ωB97X-D3(BJ) gives gaseous PbBr2⁺ (doublet, cation of: lead dibromide) a lead–bromine distance (centre to ligand) of 2.639 Å and a bond angle ∠(Br–Pb–Br) of 66 °.

r2SCAN predicts that Au substituting for Ir at the (111) coherent twin boundary in cubic iridium (Fm-3m) (remark: this method missed its lab check) has a change in fault energy per 1% of sites, estimated for a dilute random solid solution of -0.6 mJ/m².

transition-state theory on rev-vdW-DF2//r²SCAN+rVV10 gives the reaction Ru(PhEt)(Et-chd) → Ru(PhEt)* + Et-chd* (Ru(PhEt)(Et-chd) = (1-ethyl-1,4-cyclohexadiene)(ethylbenzene)ruthenium) at a full inhibitor layer of bis(dimethylamino)dimethylsilane (bound by SiMe2(NMe2)2 → SiC4H12N* + C2H6N*; 1.1 per nm²) on bare TiN(100) surface (1.78 nm² supercell, gas pressure 10 Pa) (remark: not checked against measurements; a spectator ligand has slipped on or left its metal; a structure isn't fully relaxed; from a constrained structure, not a true saddle; its electronic state is in doubt; with estimated vibrations) an Arrhenius activation energy for reaction from the adsorbed state (250 °C) of 2.88 eV and a log10 of the forward rate constant from the adsorbed state (s⁻¹) at 250 °C of -13.9.

r²SCAN+rVV10 predicts that thiophene adsorbed on α-cristobalite SiO2(101) with 2.4 OSiMe3 and 2.4 OH per nm² (not dissociated, surface concentration 0.61E14 cm-2) (remark: one of several forms of this termination) has a shortest nonbonded S···H distance between adsorbate S and surface H of 2.80 Å.

r²SCAN-D4/SMD//B3LYP-D4 predicts that Si–N bond cleavage by aqueous HF2⁻ in the silicon nitride cluster model Si(NH2)2F-NHSiH3 (extra explicit waters: 6, etchant: 1 M, mechanism: associative) (remark: this method missed its lab check; in ωB97M-V/SMD it lies below a neighboring minimum, so is no barrier from that side) has a TS2 free energy vs. free reactants (2 H transfers, 25 °C) of -1.4 kJ/mol.

ωB97M-V//r²SCAN+rVV10 gives the reaction MoOCl4 → MoOCl3* + Cl* on a-Al2O3 (F coverage: 7.2 nm⁻²) (1.11 nm² of surface per supercell) (remark: r2SCAN+rVV10 missed its lab check on barriers; one patch of a glass that a learned potential made; the slab has a lower form) a ΔETS (vs. separated reactants) of -0.80 eV.

detailed balance with unit sticking on rev-vdW-DF2 gives SiFI3/PtSi(011), Si-terminated, axes b < a < c (remark: this method missed its lab check on binding energies; a pose with a barely broken bond is lower; some starts fell apart, so it may be short-lived) a lg(k_des/s⁻¹) at T = 200 °C of 11.2, a lg(k_des/s⁻¹) at T = 300 °C of 12.2 and a lg(k_des/s⁻¹) at T = 400 °C of 12.9.

r2SCAN predicts that a Ga atom (with a share of the trapped electrons; neighbours O at 1.88, 1.93 and 1.94 Å; nearest metal Ga at 2.47 Å; 2.36 Å from the defect) at interstitial H (charge -1; as a hydroxyl; nearest metals Ga at 2.4 Å, Ga at 2.4 Å, Zn at 2.9 Å, Ga at 2.9 Å and Ga at 3.3 Å) in amorphous gallium-zinc oxide (5:1 Ga:Zn) (remark: not checked against measurements; a learned potential made the glass; metals trap two of the electrons, and in HSE06 such forms are almost never as stable as charge +1; without the cell's charged background, about 0.2 eV higher per unit of positive charge; with the core hole its sign may differ) has an initial-state contribution to the Ga 1s binding energy shift from the average over Ga atoms in the defect-free film of 0.22 eV and an initial-state contribution to the Ga 1s binding energy shift, referenced to the same atom with no defect present of 0.49 eV.

HSE06 + transition-state theory with r²SCAN prefactors predicts that H interstitial in 2:3:1 (In:Ga:Zn) amorphous In-Ga-Zn oxide (independent structural model 7 with 174 atoms) (remark: a learned potential made the glass; the activation energy is too high, to judge by measurements) has an Arrhenius Ea of defect diffusivity D, charge +1, 100–400 °C of 1.31 eV and a lg(D0 / cm² s⁻¹), charge state +1, Arrhenius fit over 100–400 °C of -1.4.

RPBE at r²SCAN's lattice gives a pair made of Bi at a substitutional site and N at a substitutional site in diamond cubic silicon (Fd-3m) (charge state 0, C_3v symmetry) an average N–Si bond length (3 bonds of the defect N, 64-site supercell, single k-point) of 1.858 Å.

DD-PBE0 on HSE06 geometries gives a pair made of Si-site Mg and H at an interstitial site in 4H-silicon carbide (P6_3mc) (4H polytype, charge +1, spin 1, on the quasi-cubic site of Si, about Cs symmetry, nucleus: H with 1 C at 1.09 Å, part of the defect, 4.47 Å from the atom with the most spin) an isotropic ¹H HFCC a_iso of -2.15 MHz, a ¹H dipolar hyperfine coupling T (A∥ = a_iso + 2T) of 0.71 MHz and a Voronoi atomic spin population ρ of 0.000 electrons.

a collision-limit estimate on PBE0-D3(BJ) gives the gas-phase reaction [Ti(NHMe)4]2 → 2 Ti(NHMe)4 (remark: not checked against measurements; at the collision or kT/h limit) a log₁₀ of the upper-bound high-pressure-limit rate coefficient in s⁻¹ at 300 °C of 13.1 and a log₁₀ of the upper-bound high-pressure-limit rate coefficient in s⁻¹ at 400 °C of 13.1.

r2SCAN gives Ru(10-11) surface of hcp Ru with one chemisorbed O atom per cell (as-cut d12 = 0.34 Å, 105 Å² surface cell) a d_Ru-O (mean, added atom–substrate bonds) of 2.01 Å.

r²SCAN+rVV10 predicts that gallium-doped tetragonal Hf0.5Zr0.5O2 (space group P42/nmc) with Ga on 6.25% of its cation sites and compensating vacancies on 1.56% of its O sites (epitaxial constraint: polar phase (111), biaxial strain -1%, orientation of lowest energy for this phase, 1 SQS, Hf15Zr15Ga2O63) (remark: this method missed its lab check; the tetragonal cell is distorted, and is tetragonal only on average) has a total energy relative to the ferroelectric orthorhombic (Pca2_1) film of 3.2 meV per formula unit.

LDA predicts that calcium- and zirconium-codoped wurtzite AlN, with 4.17% and 4.17% of cation sites occupied, respectively (stress-free, Al44Ca2Zr2N48 SQS supercell, one configuration, monodomain) (remark: the same calculation in r2SCAN+rVV10 missed its lab check) has a piezoelectric charge constant d33 of 8.8 pm/V, a piezoelectric charge constant d31 of -3.5 pm/V, a piezoelectric charge constant d15 of -3.6 pm/V and a piezoelectric strain coefficient d33,f of a laterally clamped film, along c of 6.04 pm/V.

CCSD(T)//ωB97X-D3(BJ) predicts that the gas-phase dissociative electron attachment e⁻ + SiF2(OiPr) → SiF2 + OiPr⁻ (remark: not checked against measurements) has a thermodynamic threshold (T = 0 K) of 1.14 eV.

transition-state theory on rev-vdW-DF2//r²SCAN+rVV10 predicts that the reaction [O]* + MoO2Cl2 → Cl* + [O]MoO2Cl* at a full inhibitor layer of acetic acid (bound by AcOH → C2H3O* + O* + ½ H2; 3.9 per nm²) on clean Mo(110) surface (1.54 nm² supercell, gas pressure 10 Pa) (remark: not checked against measurements; an unconfirmed saddle; with estimated vibrations) has a log10 of the forward rate constant from the adsorbed state (s⁻¹) at 400 °C of 3.2.

r²SCAN-D4//ωB97X-D3(BJ) gives the unimolecular decomposition of Si2H6 to 2 SiH3 in the gas phase (remark: not checked against measurements) a bond dissociation energy (BDE) at 0 K of 3.01 eV.

r²SCAN-D4/SMD//B3LYP-D4 gives the aqueous cleavage of the As-O bond of As(OH)2-OAs(OH)2 (a cluster model of the native oxide of a III-V compound of As) by F⁻ (extra explicit waters: 3, etchant: 1 M, mechanism: associative) (remark: this method missed its lab check; the vibrations don't confirm a saddle) a ΔG_TS1 relative to the sum of the isolated reactants (As–F bond making, T = 25 °C) of 47.8 kJ/mol.

ωB97M-V//PBE0-D3(BJ) gives the gas-phase reaction TaEt5 + HF → TaEt4F + C2H6 (remark: not checked against measurements; the reactants first form a complex; the barrier from the reactants' complex may be much higher) a single-step enthalpy barrier at 298 K from separated reactants of -11.9 kJ/mol, a one-step free-energy barrier at T = 298 K and p = 1 bar, measured from the isolated reactants of 34 kJ/mol, a one-step free-energy barrier at T = 500 K and p = 1 bar, measured from the isolated reactants of 66 kJ/mol and a one-step free-energy barrier at T = 700 K and p = 1 bar, measured from the isolated reactants of 98 kJ/mol.

HSE06-D3(BJ) on r²SCAN+rVV10 geometries predicts that one F atom on free-standing graphene with a six-atom hole (one ring) whose 6 rim atoms each carry one H (remark: r2SCAN+rVV10 missed the one such barrier measured; the top is no saddle, but the path's highest minimum; partly strain, at r2SCAN+rVV10's lattice constant) has an ETS for permeation (relative to the free atom) of -2.46 eV and an energy relative to ½ F2 (at the transition state for passing through) of -1.71 eV.

r2SCAN gives an O atom (neighbours Ga at 1.85 Å (which has 4 O), Zn at 1.90 Å (4 O), Zn at 1.92 Å (4 O), In at 2.63 Å (4 O); 3.37 Å from the defect) at an O vacancy holding one H (charge -1; as H on metal; the missing O was bonded to 2 In and 1 Ga; nearest metals In at 1.4 Å, In at 1.8 Å, Ga at 2.3 Å, Zn at 3.4 Å and Zn at 3.4 Å) in amorphous In-Ga-Zn-O (In:Ga:Zn = 1:3:2) (remark: such values missed their lab check; a learned potential made the glass; metals trap two of the electrons, and in HSE06 such forms are almost never as stable as charge +1) a ¹⁷O quadrupolar coupling constant C_Q of 3.84 MHz and a quadrupolar asymmetry of 0.64.

HSE06 gives orthorhombic nickel digermanide (Cmce) (r2SCAN-optimized geometry, lattice parameters a > b > c) a ballistic-limit conductance per cross-sectional area, current crossing the (111) plane of 0.670 ×10¹⁵ S/m².

r2SCAN predicts that the Σ3 (112)[1-10] symmetric tilt CSL boundary in CsCl-type RuAl with Ru substituted by Mn (ground-state solute position, one solute per 0.87 nm² of boundary) (remark: the host has moments that may be an artifact) has a smallest Mn-Ru spacing around the Mn solute of 2.53 Å, a smallest Mn-Al spacing around the Mn solute of 2.60 Å, a net atomic charge of the Mn solute (Bader) of 0.25 e, a magnetic moment of the Mn solute (Hirshfeld) of 3.45 Bohr magnetons and a volume of the Voronoi polyhedron around the Mn solute of 14.1 Å^3.

rev-vdW-DF2 predicts that HMe-amd adsorbed on Co/Si-terminated CoSi(100) (HMe-amd: N,N'-dimethylacetamidine) has an adsorption zero-point energy difference, adsorbed minus free state of 0.06 eV, a net adsorbate charge (Bader partitioning of the electron density) of -0.61 e, a ΔΦ_ads at an area of 1.17 nm² per adsorbate of -1.02 eV and a largest harmonic frequency of the adsorbed species of 3334 cm⁻¹.

optB88-vdW//rev-vdW-DF2 gives CH3N* → CH2N* + H* on Cu(111) (remark: the same calculation in rev-vdW-DF2 missed its lab check) a forward activation barrier from the adsorbed reactant of 1.16 eV.

r²SCAN+rVV10 gives the reaction Zn(py)* + 2 Cl* → Zn vacancy + ZnCl2(py)(g) (py = pyridine) at a top Zn atom (originally bonded to 4 Cl) on δ-ZnCl2(100) (1.82 nm² cell) (remark: not checked against measurements) an E_des of the etch product of 2.25 eV.

LDA gives wurtzite GaN with Ca on 16.7% of the cation sites and Ti on 16.7% of the cation sites ((0001) film at -2% biaxial strain, one quasi-random Ga32Ca8Ti8N48 cell) (remark: not checked against measurements) an ε⊥^S (static, E ⊥ c) of 11.69 and a static dielectric constant along c at fixed strain of 13.62.

rev-vdW-DF2 gives Ru on Mo's site in free-standing monolayer 2H-MoS2 (remark: a lower bound, as the guest's own compounds aren't counted; not checked against measurements) a Mo-rich formation energy for charge state q = 0, with ruthenium supplied from its hcp metal of 2.93 eV and a S-rich formation energy for charge state q = 0, with ruthenium supplied from its hcp metal of 0.26 eV.

HISS gives a Ge vacancy near the interface of coherently strained Si0.75Ge0.25 on a Si(001) substrate (2.1 Å from the interface 1 plane, in Si0.75Ge0.25, coordinated to 4 Si) (remark: one site in one model; shallow levels aren't counted; a nearby site is lower; a lower state of another sort isn't counted) a preferred charge state in the p-type limit (Fermi level at the Si0.75Ge0.25 VBM) of 1 e and a stable charge q at the Si0.75Ge0.25 conduction-band edge Fermi level position of -2 e.

rev-vdW-DF2 predicts that the fragmentation of adsorbed HCN into adsorbed CH and one nitrogen adatom on the Si-terminated (112) face of tetragonal MoSi2 with silicon predeposited at an areal density of 16.9 atoms/nm² (slab area 1.24 × 10⁻¹⁴ cm² per cell) (remark: the layer has a lower arrangement that the search missed; the barrier may be too high, as the path starts above the reactants' lowest state; the surface itself rearranges; counts from the reactant's rearranged layer; the top may be too high, as its layer is in a higher form than the reactant's) has a breaking C-N bond distance at the TS of 2.17 Å, a ν_imag of the transition state (magnitude, slab frozen) of 312 cm⁻¹, a net Bader charge of the adsorbate at the transition state of -3.05 e and a ZPE difference between transition state and initial state of -0.05 eV.

r²SCAN+rVV10 gives the reaction O-H* + SiH3Me → O-SiH2Me* + H2 (SiH3Me = methylsilane) on a-Si2N2O (NH2: 1.7 nm⁻², OH: 3.4 nm⁻², NH: 3.4 nm⁻²) (1.18 nm² of surface per supercell) (remark: one patch of a glass that a learned potential made; the slab has a lower form) a H-H separation at the saddle point (bond formed in the reaction) of 1.31 Å, a Si–O separation at the saddle point for the bond that forms of 1.80 Å, an O–H separation at the saddle point for the bond that breaks of 1.06 Å, a Si–H separation at the saddle point for the bond that breaks of 1.86 Å, a lower bound for the imaginary normal-mode frequency of the first-order saddle point of 772 cm⁻¹ and a zero-point energy of the transition state less that of the separated reactants of -0.06 eV.